{"formula": "Na2GeS3", "sg": "P2_1/c, No. 14", "xc": "r²SCAN", "B0 [GPa]": 21}
{"formula": "CaIn2P2", "sg": "P63/mmc", "xc": "r2SCAN+rVV10", "B0 [GPa]": 62}
{"formula": "PbNi6Y12", "sg": "Im-3, No. 204", "xc": "r²SCAN", "B0 [GPa]": 60}
{"formula": "HfZrP", "sg": "Pnma", "xc": "r²SCAN", "B0 [GPa]": 136}
{"formula": "Mg2ZrIn4", "sg": "I4/mmm", "xc": "r²SCAN", "B0 [GPa]": 61}
{"formula": "Mg3Se2S", "sg": "P-3m1, No. 164", "xc": "r2SCAN+rVV10", "B0 [GPa]": 72}
{"formula": "Nb2Ti2C3", "sg": "R-3m, No. 166", "xc": "GGA-PBEsol", "B0 [GPa]": 246}
{"formula": "Zr4N5", "sg": "C2/m, No. 12", "xc": "r²SCAN", "B0 [GPa]": 217}
{"formula": "Bi2Tl2Sc5", "sg": "Cmce, No. 64", "xc": "r2SCAN+rVV10", "B0 [GPa]": 71}
{"formula": "Hf3SiN", "sg": "Cmcm, No. 63", "xc": "r²SCAN", "B0 [GPa]": 186}
{"formula": "AgCu2AsTe4", "sg": "I-4", "xc": "r2SCAN+rVV10", "B0 [GPa]": 56}
{"formula": "CdAs2 (cadmium diarsenide)", "sg": "I4_122, No. 98", "xc": "r2SCAN+rVV10", "B0 [GPa]": 48}
{"formula": "Ga7Te10", "sg": "R32, No. 155", "xc": "r²SCAN", "B0 [GPa]": 21}
{"formula": "Cr2Cu5O10", "sg": "P-1, No. 2", "xc": "r2SCAN+U", "B0 [GPa]": 68}
{"formula": "BiPtBa", "sg": "P-6m2, No. 187", "xc": "r2SCAN+rVV10", "B0 [GPa]": 57}
{"formula": "Rh7Zr4Si6", "sg": "Im-3m, No. 229", "xc": "r²SCAN", "B0 [GPa]": 198}
{"formula": "Ag2In2Te3S", "sg": "C2", "xc": "r2SCAN+rVV10", "B0 [GPa]": 45}
{"formula": "Pd2HgTe3", "sg": "P-3m1, No. 164", "xc": "GGA-PBEsol", "B0 [GPa]": 57}
{"formula": "Pd2Nb", "sg": "Immm, No. 71", "xc": "r²SCAN", "B0 [GPa]": 211}
{"formula": "VMnLiO4", "sg": "Cmcm, No. 63", "xc": "r2SCAN+U", "B0 [GPa]": 100}
{"formula": "GaLuO3", "sg": "P6_3cm, No. 185", "xc": "r²SCAN", "B0 [GPa]": 185}
{"formula": "BiNbTi2", "sg": "P4_2/mmc, No. 131", "xc": "r²SCAN", "B0 [GPa]": 127}
{"formula": "CuPd4", "sg": "I4/mmm, No. 139", "xc": "GGA-PBEsol", "B0 [GPa]": 198}
{"formula": "TiHf3C4", "sg": "R-3m, No. 166", "xc": "r²SCAN", "B0 [GPa]": 246}
{"formula": "NaGe3SbTe5", "sg": "R3m", "xc": "r2SCAN+rVV10", "B0 [GPa]": 39}
{"formula": "SnScTh", "sg": "I4/mmm, No. 139", "xc": "GGA-PBEsol", "B0 [GPa]": 81}
{"formula": "Ni2SrF6", "sg": "P-31m, No. 162", "xc": "r2SCAN+U", "B0 [GPa]": 79}
{"formula": "TcCu2Br6", "sg": "P2_1/c, No. 14", "xc": "r²SCAN", "B0 [GPa]": 29}
{"formula": "tetragonal zirconium oxysulfide", "sg": "P4/nmm, No. 129", "xc": "r²SCAN", "B0 [GPa]": 179}
{"formula": "SnSc2O5", "sg": "Amm2, No. 38", "xc": "r²SCAN", "B0 [GPa]": 165}
{"formula": "FeSi3", "sg": "P2_1/m, No. 11", "xc": "r²SCAN", "B0 [GPa]": 155}
{"formula": "CdI2-type silicon disulfide", "xc": "r2SCAN+rVV10", "B0 [GPa]": 46}